Simulation summary

Q: What does vdW-DF3-opt1 give for a Mo_Zr center (8-fold site) in NSi₃Zr₅ [P6₃/mcm, #193] (1 in 20)?
A: The D(E) averaged from about 0.4 eV below to about 0.4 eV above EF is 0.411 states/eV per atom.

Task: estimate the r2SCAN+SOC result for a P_Se center in Sc₂Se [P3̄m1, #164] (1 in 9).
Answer: D(E) averaged from about 0.4 eV below to about 0.4 eV above EF 1.069 states/eV per atom

Q: What does r²SCAN give for Al₅CuTa₂ [P4/mmm, #123]?
A: The D(E) averaged from about 0.4 eV below to about 0.4 eV above EF is 0.497 states/eV per atom.

Task: estimate the HSE06 result for α-W.
Answer: D(E) averaged from about 0.4 eV below to about 0.4 eV above EF 0.338 states/eV per atom

Q: What does r2SCAN+D3(BJ) give for a neutral Sr vacancy in SrRh2Sn2 [P4/nmm] (30-atom cell)?
A: The D(E) averaged from about 0.4 eV below to about 0.4 eV above EF is 0.504 states/eV per atom.

Q: What does rVV10 give for a S_Mo⁰ center (site 1 of 3) in Mo₃S₅Se₃V [P3m1, #156] (36-atom cell)?
A: The D(E) averaged from about 0.4 eV below to about 0.4 eV above EF is 0.275 states/eV per atom, the spin polarization P close to the Fermi level is -15.82 %, the net spin magnetic moment per cell is 2.476 Bohr magnetons and the largest local magnetic moment (spin contribution) is 0.750 Bohr magnetons.

Q: What does HSE06 give for InN₂SbTi₄ [P6̄m2, #187]?
A: The D(E) averaged from about 0.4 eV below to about 0.4 eV above EF is 0.438 states/eV per atom.

Task: estimate the PBEsol result for GeIr₆Zn₅ [Cmmm, #65].
Answer: D(E) averaged from about 0.4 eV below to about 0.4 eV above EF 0.505 states/eV per atom

Task: estimate the PBEsol result for a neutral In vacancy (next to 12 Cu, 1 In and 3 Sn) in Cu8In3Sn [Cm] (36-atom cell).
Answer: D(E) averaged from about 0.4 eV below to about 0.4 eV above EF 0.300 states/eV per atom

Q: What does PBEsol give for an In_Sc center in BaS₃Sc₂ [P3̄m1, #164] (1 in 8)?
A: The D(E) averaged from about 0.4 eV below to about 0.4 eV above EF is 0.438 states/eV per atom.

Task: estimate the r2SCAN-L result for a Nᵢ⁰ center in BiPt₂Sn [P6̄m2, #187] (32-atom cell).
Answer: D(E) averaged from about 0.4 eV below to about 0.4 eV above EF 0.419 states/eV per atom

Task: estimate the HSE06+D3(BJ) result for 4H-NbSe₂ [P6̄m2, #187].
Answer: D(E) averaged from about 0.4 eV below to about 0.4 eV above EF 0.605 states/eV per atom

Task: estimate the AM05 result for a Ti_V center in C₆NbTa₄V [P3m1, #156] (1 in 4).
Answer: D(E) averaged from about 0.4 eV below to about 0.4 eV above EF 0.343 states/eV per atom

Q: What does rVV10 give for a V_Zr⁰ center (site 3 of 3) in SeTe₅Zr₃ [P3m1, #156] (36-atom cell)?
A: The D(E) averaged from about 0.4 eV below to about 0.4 eV above EF is 0.441 states/eV per atom.

Q: What does r²SCAN give for a V_Ca⁰ center in Ca₂IrPt₃Si₄ [P4̄m2, #115] (30-atom cell)?
A: The D(E) averaged from about 0.4 eV below to about 0.4 eV above EF is 0.354 states/eV per atom.

Q: What does HSE06 give for an Oᵢ⁰ center in B₈Co₇Ni [Pm, #6] (32-atom cell) (remark: doubtful: the average over energy may be far from the value at the Fermi level itself, and can even change the other way)?
A: The D(E) averaged from about 0.4 eV below to about 0.4 eV above EF is 0.180 states/eV per atom.

Task: estimate the vdW-DF2 result for a P_S center (4-fold site) in Ir₃S₈ [R3̄, #148] (1 in 24).
Answer: D(E) averaged from about 0.4 eV below to about 0.4 eV above EF 0.154 states/eV per atom

Task: estimate the r2SCAN+rVV10 result for Cu substituting for Ge (site 2 of 3) in Ge3Sb2Se3Te3 [Cm] (1 in 9).
Answer: D(E) averaged from about 0.4 eV below to about 0.4 eV above EF 0.209 states/eV per atom

Task: estimate the LDA result for Hf₄SSe [P6̄m2, #187].
Answer: D(E) averaged from about 0.4 eV below to about 0.4 eV above EF 0.485 states/eV per atom

Q: What does r2SCAN+SOC give for a W_Nb center (12-fold site) in Nb₅Se₄ [I4/m, #87] (1 in 15) (remark: doubtful: the average over energy may be far from the value at the Fermi level itself, and can even change the other way)?
A: The D(E) averaged from about 0.4 eV below to about 0.4 eV above EF is 0.534 states/eV per atom.

Task: estimate the rVV10 result for Ag substituting for Pd (12-fold site) in La3Pd5Si [C2/m] (1 in 20).
Answer: D(E) averaged from about 0.4 eV below to about 0.4 eV above EF 0.528 states/eV per atom

Q: What does OFR2 give for Au₂CoCuIn₂ [C2/m, #12]?
A: The D(E) averaged from about 0.4 eV below to about 0.4 eV above EF is 0.442 states/eV per atom.

Task: estimate the HSE12s result for a Ga_Al center in AlB₄CrFe₂ [Pmmm, #47] (1 in 4).
Answer: D(E) averaged from about 0.4 eV below to about 0.4 eV above EF 0.193 states/eV per atom, spin polarization P close to the Fermi level -6.95 %, net spin magnetic moment per cell 26.09 Bohr magnetons and largest local magnetic moment (spin contribution) 2.468 Bohr magnetons

Task: estimate the HISS result for NiSn2 [Fm-3m] (remark: doubtful).
Answer: D(E) averaged from about 0.4 eV below to about 0.4 eV above EF 0.258 states/eV per atom

Q: What does TM give for a Ptᵢ⁰ center in Ca₃Ge₃Pt₂ [P2₁/m, #11] (32-atom cell)?
A: The D(E) averaged from about 0.4 eV below to about 0.4 eV above EF is 0.479 states/eV per atom.

Q: What does HSE06 give for Hf substituting for Co in L10 CoPt [P4/mmm] (1 in 16)?
A: The D(E) averaged from about 0.4 eV below to about 0.4 eV above EF is 0.331 states/eV per atom, the spin polarization P close to the Fermi level is -31.67 %, the net spin magnetic moment per cell is 36.66 Bohr magnetons and the largest local magnetic moment (spin contribution) is 2.451 Bohr magnetons.

Task: estimate the PBEsol result for Ge substituting for As in Sr5Si2As [Fmmm] (1 in 4).
Answer: D(E) averaged from about 0.4 eV below to about 0.4 eV above EF 0.400 states/eV per atom

Task: estimate the r2SCAN-L result for a Be_Al center (site 1 of 2) in D022 Al₃Nb [I4/mmm, #139] (6.67% Be).
Answer: D(E) averaged from about 0.4 eV below to about 0.4 eV above EF 0.239 states/eV per atom

Q: What does r²SCAN give for a C_N center in N₂SiSnTi₄ [P6̄m2, #187] (1 in 8)?
A: The D(E) averaged from about 0.4 eV below to about 0.4 eV above EF is 0.531 states/eV per atom.

Task: estimate the MS-B86bl result for Mg₂Pt₅Sb [Pbam, #55].
Answer: D(E) averaged from about 0.4 eV below to about 0.4 eV above EF 0.362 states/eV per atom

Q: What does HSEsol give for a Ta_Ti center in Nb₂Ru₃Ti [P4/mmm, #123] (1 in 4)?
A: The D(E) averaged from about 0.4 eV below to about 0.4 eV above EF is 0.724 states/eV per atom.

Q: What does HSE06 give for a Ga_Nb center in CNb₂ [P3̄m1, #164] (1 in 18)?
A: The D(E) averaged from about 0.4 eV below to about 0.4 eV above EF is 0.274 states/eV per atom.